Experiment gives unstrained Si3N4 (amorphous) a band gap of 4.8 eV (photoelectron spectroscopy). At the DFT-HSE06 level, beta-silicon nitride (-1% [0001] uniaxial strain) shows a theoretical band gap of 6.02 eV.
According to HISS, Ti₃CuN₂ (P6₃/mmc) has a theoretical band gap of 0.00 eV.